r2SCAN+rVV10 run on Ag(001) coating on MoB₂(011̄2) finished: work of interfacial separation per unit area = 2.43 J m-2, work of adhesion (limited to the metal's work of cohesion) = 2.43 J m-2, contact angle = 29 degrees, interfacial separation = 1.91 Å